BEEF-vdW gives Sn4SbAs2 in Fmm2 a near-Fermi-level density of states (DOS, window half-width ≈ 0.4 eV) of 0.349 states/eV per atom.